DFT results

When a gallium dangling bond back-bonded to three nitrogen atoms near the interface of SiO2 on polar GaN faces (0.6 Å from the SiO2/Ga-face GaN(0001) interface (interface 1), on the GaN side) is calculated with TASK (remark: one site in one model; one charge is only metastable; the same calculation in HSE06 failed its lab check on Si and SiC), the Et − Ev (0/-1), GaN is 3.29 eV.
We ran DFT (LDA) on polar orthorhombic Hf0.5Zr0.5O2 (space group 29) with cation-site Yb at 18.8% and compensating O vacancies on 4.69% of the O sublattice (zero pressure, one Hf13Zr13Yb6O61 SQS) (remark: not checked against measurements; the polar phase is strongly distorted) and found that its average high-frequency dielectric constant ε∞ is 5.08.
When a single Au adatom at a B step (with a triangular microfacet) of Cu(111) is calculated with r2SCAN+rVV10, the dNN(Cu) at the step foot is 2.56 Å, the Bader atomic charge at the step foot is -0.40 e and the Hirshfeld spin moment, absolute value, at the step's foot is 0.00 Bohr magnetons.
We ran DFT-HSE06 on V_O + 2 F near the a-SiO2/a-InGaZnO4 interface (in the amorphous SiO2, 5.6 Å away from interface 1) (remark: one site in one model; not checked against measurements) and found that its total detachment energy of 2 F to free atoms at unchanged charge state +1 is 7.84 eV, its total detachment energy of 2 F to free atoms at unchanged charge state 0 is 10.04 eV, its binding energy against dissociation into 2 free F atoms (positive = bound), at EF = EV + Eg/2 of amorphous InGaZnO4 is 5.70 eV and its total energy gain from adding 2 free F atoms, with the Fermi level at the bottom of the conduction band of amorphous InGaZnO4 is 8.19 eV.
When an interstitial O2 molecule in a-GaZnO with Ga:Zn = 1:5 (at a void-edge site hosting molecular O2 (S = 1) at q = 0, one O coordinated to Zn at 2.46 Å and the other to no metal) is calculated with HSE06 (relaxed in HSE06) (remark: a learned potential made the glass; not checked against measurements, and a related check on crystals missed; one site in one model; includes a lasting rearrangement of the glass), the (2-/0) defect level below the bottom of the conduction band is 0.72 eV, the (-/0) defect level below the bottom of the conduction band is 1.00 eV and the (2-/-) defect level below the bottom of the conduction band is 0.44 eV.
We ran BEEF-vdW on rescaled rev-vdW-DF2 geometries on a single I-for-Si substitution 2.5 Å under the mixed Ni–Si termination of NiSi(111) (lattice parameters b < a < c) (remark: the same calculation in rev-vdW-DF2 missed its lab check on pure metals) and found that its E_sub (I from HI(g) − ½H2(g), Si to Si(s)) is 3.30 eV and its segregation energy relative to the equivalent site 4.9 Å below the surface (negative if this site is favored) is -0.20 eV.
We ran DFT-PBEsol on N segregated to the coincidence interface between Mo(001) and TiN(001) (Γ = 1/0.79 atoms/nm², 8:9 interface supercell, twisted by 45°, TiN lattice strained -0.7% and -0.7%) (remark: the same calculation in r2SCAN missed its lab check; an idealized interface, with no sites tried inside the TiN) and found that its Rice-Wang strengthening energy per solute atom (positive = strengthening, negative = embrittling), solute remaining on the TiN surface is 2.47 eV.
We ran LAK ΔSCF on r2SCAN geometries on an O atom (bonded to 1 B at 1.49 Å, 3 Hf at 2.17 to 2.27 Å and 1 Zr at 2.65 Å; bonded to the added B; 2.6 Å into the orthorhombic Hf0.5Zr0.5O2 from the electrode's outer plane that the polarization points towards) at interstitial B (1.6 Å into the orthorhombic Hf0.5Zr0.5O2 from the electrode's outer plane that the polarization points towards) in a stack of TiN(111)/Hf0.5Zr0.5O2 (orthorhombic)/TiN(111) + 5.6 O/nm² (remark: atoms' shifts narrowly missed their lab check; one small model of the interface; the oxide has a head-to-head domain wall; includes a wider rearrangement of the stack; atoms move off their sites; the shift's zero is unsure by a few tenths of an eV) and found that its core-level O 1s binding-energy shift (relative to the mean line 3 to 5.5 Å from the metal in the orthorhombic Hf0.5Zr0.5O2 without the defect) is 0.29 eV.
When the reaction TeO(OH)(g) + e⁻ → Te(OH)⁺(g) + O(g) + 2e⁻ is calculated with r2SCAN-D4//ωB97X-D3(BJ) (remark: not checked against measurements), the thermodynamic threshold energy at 0 K is 12.58 eV.
When the gas-phase silylation reaction Ir(CH2CHCH2)(CO)3 + SiH4 → Ir(SiH3)(CO)3 + CH3CHCH2 is calculated with ωB97M-V//ωB97X-D3(BJ), the κ_Eckart (highest TS, 100 °C) is 1.7, the κ_Eckart (highest TS, 200 °C) is 1.4, the κ_Eckart (highest TS, 300 °C) is 1.3 and the κ_Eckart (highest TS, 400 °C) is 1.2.
We ran ωB97M-V//ωB97X-D3(BJ) on the gas-phase dissociation SiF3(OiPr)⁻ → SiF3⁻ + OiPr (remark: not checked against measurements; the ion is at best metastable; a dipole-bound anion wouldn't show in this basis) and found that its 0 K dissociation energy is 2.23 eV.
We ran r2SCAN+SOC + Boltzmann transport with a constant relaxation time on LaPd2Ga2 (P4/nmm) (r2SCAN structure) (remark: the same calculation in r2SCAN missed its lab check on Hall coefficients for a constant mean free path; a lower, magnetic state may exist; the mean Hall coefficient's sign depends on the scattering that is assumed; so anisotropic that a polycrystal's value can lie far from the mean) and found that its normal Hall coefficient at 295 K (low field along a, negative for n-type conduction) is -0.070 ×10⁻¹⁰ m³/C, its normal Hall coefficient at 295 K in a weak magnetic field parallel to c (negative for n-type conduction) is 1.13 ×10⁻¹⁰ m³/C and its ordinary ⟨RH⟩ (295 K, B → 0, orientation average) is 0.331 ×10⁻¹⁰ m³/C.